First-principles data

We ran r2SCAN+U on CuMgO2 (Cmme, #67) and found that its ΔH_f is -1.90 eV per atom. When Sb5Se (Cm, #8) is calculated with DFT-r2SCAN, the ΔH_f is 0.03 eV per atom. We ran DFT-r2SCAN on β-calcium nitride and found that its ΔH_f is -0.94 eV per atom. As measured, Ca3N2 (Ia-3) has a formation enthalpy of -103.2 kcal/mol. When Ag2MgGeO4 (Pc, #7) (treated as non-magnetic) is calculated with DFT-r2SCAN, the ΔH_f is -1.49 eV per atom. We ran r2SCAN+rVV10 on monoclinic erbium oxyhydroxide and found that its ΔH_f is -2.98 eV per atom. We ran DFT-r2SCAN on lithium tetracyanoborate (P-43m, #215) and found that its ΔH_f is -0.03 eV per atom. When CaBe2N2 (I4/mcm, #140) is calculated with DFT-r2SCAN, the ΔH_f is -1.27 eV per atom. We ran DFT-r2SCAN on Heusler Cu2TiIn (Fm-3m, #225) and found that its ΔH_f is -0.16 eV per atom. When 4H-silicon carbide (P63mc, #186) is calculated with DFT-HSE06, the ΔH_f is -0.28 eV per atom. As measured, SiC (P63mc) has a formation enthalpy of -66.6 kJ/mol (4H). We ran DFT-r2SCAN on barium manganese niobate (P-3m1, #164) and found that its ΔH_f is -3.07 eV per atom. When sodium tellurate dihydrate (C2/c, #15) is calculated with r2SCAN+rVV10, the ΔH_f is -1.39 eV per atom. We ran DFT-r2SCAN on monoclinic Pt3Si and found that its ΔH_f is -0.53 eV per atom. Experiment gives Pt3Si (phase not stated) a formation enthalpy of -211 kJ/mol (298 K). We ran DFT-r2SCAN on tetragonal mercuric oxide and found that its ΔH_f is -0.24 eV per atom. When HgO (red, orthorhombic, Pnma) is measured, the formation enthalpy is -91 kJ/mol. When Y6Se2S3 (C2/m, #12) is calculated with r2SCAN+rVV10, the ΔH_f is -2.00 eV per atom. When Cd2SeS (R3m) is calculated with HSE06+D3, the ΔH_f is -0.71 eV per atom. When LaIr2As2 (P4/nmm) is calculated with rev-vdW-DF2, the ΔH_f is -0.78 eV per atom.